DFT (PBEsol) run on TiVMoN3 (P3m1) finished: N(E) within ~0.2 eV of E_F = 0.504 states/eV per atom
DFT (PBEsol) run on HfMoS2Te2 (P3m1), +1.6% biaxial strain in the (0001) plane finished: N(E) within ~0.2 eV of E_F = 0.378 states/eV per atom
r2SCAN meta-GGA run on Hf2TiC3 (I4/mmm) finished: N(E) within ~0.2 eV of E_F = 0.123 states/eV per atom
DFT-LDA run on SnSi2 (Imma) finished: N(E) within ~0.2 eV of E_F = 0.131 states/eV per atom
DFT (PBEsol) run on MgLi2 (Fd-3m), +2% biaxial strain in the (001) plane finished: N(E) within ~0.2 eV of E_F = 0.527 states/eV per atom, E(ε) − E(0) = 1.977 meV per atom, avg. in-plane stress (+ = tension) = 0.733 GPa
rVV10 run on Ni2Ge (P6_3/mmc) finished: N(E) within ~0.2 eV of E_F = 0.610 states/eV per atom
AM05 run on ordered Hf0.5Ti0.5N (P4/mmm) finished: N(E) within ~0.2 eV of E_F = 0.389 states/eV per atom, average v_F = 7.721 10⁵ m/s
DFT (PBE) run on L10 NiFe finished: N(E) within ~0.2 eV of E_F = 0.629 states/eV per atom, average v_F = 4.564 10⁵ m/s, spin polarization around the Fermi energy = -46.04 %, max. atomic spin moment m_s = 2.637 μB, structural energy difference relative to the P4/nmm form = -48.34 meV per atom [lab value: Fe0.5Ni0.5 (alloy, Fm-3m): ordered moment 2.6 μB (for Fe, neutron diffraction and magnetometry)]
DFT (PBEsol) run on MnSnO3 (R3c), -3% biaxial strain in the (0001) plane (remark: doubtful) finished: N(E) within ~0.2 eV of E_F = 0.112 states/eV per atom
DFT (PBE) run on AgIn2 (R3m), +0.75% uniaxial strain along [11-20] (remark: doubtful: the cells may differ in a second way, such as a distortion that only some of them made, so their differences needn't come from the stated change) finished: N(E) within ~0.2 eV of E_F = 0.388 states/eV per atom, E(ε) − E(0) = -2.891 meV per atom, uniaxial stress σ (positive in tension) = 0.091 GPa
DFT (PBE) run on ZrSiGe2 (Amm2) finished: N(E) within ~0.2 eV of E_F = 0.455 states/eV per atom, average v_F = 4.414 10⁵ m/s, G_Hill = 35.89 GPa, polycrystalline Young's modulus (Hill) = 94.02 GPa, Poisson's ratio (Hill) = 0.310, aggregate compressional wave velocity V_P = 5.012 km/s
DFT (PBE) run on Au3Cu2Ag3 (P-4m2), +1.5% biaxial strain in the (001) plane (remark: doubtful: the k-mesh, or the interpolation on it, may be too coarse) finished: N(E) within ~0.2 eV of E_F = 0.307 states/eV per atom
DFT (PBE) run on anti-CdI2-type Ti2O (P-3m1), -3% biaxial strain in the (0001) plane finished: N(E) within ~0.2 eV of E_F = 0.380 states/eV per atom, E(ε) − E(0) = 25.30 meV per atom, avg. in-plane stress (+ = tension) = -11.35 GPa
DFT-LDA run on AuIn2 (Fm-3m), +1% biaxial strain in the (001) plane finished: N(E) within ~0.2 eV of E_F = 0.347 states/eV per atom, average v_F = 11.30 10⁵ m/s
vdW-DF-cx run on La2CrVO6 (P4/mmm) finished: N(E) within ~0.2 eV of E_F = 0.363 states/eV per atom, spin polarization around the Fermi energy = 41.47 %, max. atomic spin moment m_s = 2.482 μB
DFT (PBEsol) run on δ-WN (P-6m2) finished: N(E) within ~0.2 eV of E_F = 0.485 states/eV per atom, average v_F = 7.358 10⁵ m/s, G_Hill = 185.5 GPa, polycrystalline Young's modulus (Hill) = 483.5 GPa, second-order elastic constant C11 = 697.8 GPa, second-order elastic constant C12 = 205.9 GPa [lab value: WN (phase not stated): Young's modulus 390 GPa (single crystal)]
RPBE run on β-CdAu finished: N(E) within ~0.2 eV of E_F = 0.265 states/eV per atom
DFT (PBEsol) run on TaAl2 (Cmmm) finished: N(E) within ~0.2 eV of E_F = 0.453 states/eV per atom, G_Hill = 82.01 GPa, polycrystalline Young's modulus (Hill) = 207.0 GPa
DFT (PBE) run on Ta2TiC3 (P-3m1) finished: N(E) within ~0.2 eV of E_F = 0.315 states/eV per atom
DFT (PBE) run on Li2InSi (P6_3/mmc), at 2 GPa finished: N(E) within ~0.2 eV of E_F = 0.474 states/eV per atom
LDA+SOC run on ordered InAs0.5Sb0.5 (Pmm2) finished: N(E) within ~0.2 eV of E_F = 0.388 states/eV per atom
DFT (PBEsol) run on Pd3AuSn2 (P-3m1), +1% uniaxial strain along [1-100] finished: N(E) within ~0.2 eV of E_F = 0.357 states/eV per atom, E(ε) − E(0) = 0.430 meV per atom, uniaxial stress σ (positive in tension) = 0.797 GPa
PBE+D3(BJ) run on CuIn2 (P-3m1), at 1 GPa finished: N(E) within ~0.2 eV of E_F = 0.329 states/eV per atom, average v_F = 11.12 10⁵ m/s
SCAN run on Ru3SiGe4 (P3m1), -0.75% biaxial strain in the (0001) plane finished: N(E) within ~0.2 eV of E_F = 0.687 states/eV per atom
DFT (PBE) run on CoNi3O4 (Cmmm), +1% uniaxial strain along [001] finished: N(E) within ~0.2 eV of E_F = 0.664 states/eV per atom, spin polarization around the Fermi energy = -32.86 %, max. atomic spin moment m_s = 2.468 μB, E(ε) − E(0) = 0.169 meV per atom, uniaxial stress σ (positive in tension) = 1.150 GPa
DFT (PBE) run on Ca2MgPdCd (Imm2) finished: N(E) within ~0.2 eV of E_F = 0.602 states/eV per atom
r2SCAN+rVV10 run on MoAs (I4_1md), +0.5% biaxial strain in the (001) plane finished: N(E) within ~0.2 eV of E_F = 0.633 states/eV per atom, average v_F = 3.772 10⁵ m/s
revTPSS run on Nb2CSi (R-3m) finished: N(E) within ~0.2 eV of E_F = 0.646 states/eV per atom, average v_F = 4.458 10⁵ m/s
DFT (PBEsol) run on NiAgCu4 (R-3m) finished: N(E) within ~0.2 eV of E_F = 0.466 states/eV per atom
revTPSS run on double perovskite La2CrFeO6 (R-3), -1% uniaxial strain along [0001] (remark: not the ground state) finished: N(E) within ~0.2 eV of E_F = 0.401 states/eV per atom, spin polarization around the Fermi energy = 10.06 %, max. atomic spin moment m_s = 3.932 μB
DFT (PBE) run on NiCuAl2 (P4/mmm), -1.5% biaxial strain in the (110) plane finished: N(E) within ~0.2 eV of E_F = 0.228 states/eV per atom, average v_F = 9.248 10⁵ m/s, E(ε) − E(0) = 5.103 meV per atom, avg. in-plane stress (+ = tension) = -4.420 GPa
r2SCAN meta-GGA run on eta-AuSn4 (Ccce) finished: N(E) within ~0.2 eV of E_F = 0.395 states/eV per atom